Simulation summary

Pb4SnS3Se2 (space group I4/mmm) by DFT (r2SCAN) => volume per atom 27 Å³/atom